compound & system & theory & remark & result \\
\hline
InGaZnO4 in a low-density amorphous state at 4.75 g/cm³ & O atom (bonded to 2 In, 1 Ga and 1 Zn; 3.70 Å from the defect) at an O vacancy holding one H (charge -1; as H on metal; the missing O was bonded to 1 In, 1 Ga and 1 Zn; nearest metals Zn at 1.6 Å, Ga at 2.0 Å, In at 2.5 Å, Ga at 3.2 Å and Zn at 3.7 Å) & HSE06 on r2SCAN geometries & such values missed their lab check; a learned potential made the glass; metals trap two of the electrons, and in HSE06 such forms are almost never as stable as charge +1; the sign means little, as η is near 1 & C_Q(¹⁷O) -2.72 MHz \\
one excess H2O in molecular or dissociated (2 OH) form in a-InGaZnO (In/Ga/Zn = 3/1/1) & - & HSE06 (relaxed in HSE06) & a learned potential made the glass; not checked against measurements, and a related check on crystals missed & standard deviation over sites beside voids of the energy as two hydroxyls less that as the whole molecule 0.30 eV \\